InScYN3 [P2/m], neutral missing Y atom (v_Y), 24-atom cell | HSE (remark: doubtful: the run may have ended in a false, metastable or unconverged electronic or spin state) | calculated widest gap near the Fermi level: 1.548 eV | net spin moment of the cell: 1 μB | largest spin moment on one atom: 0.441 μB
Pd2Sc2Ge [C2/c], (100) surface, 8.5 Å film | AM05 (remark: doubtful: it includes the strain energy of another functional's geometry) | surface energy: 1.68 J/m2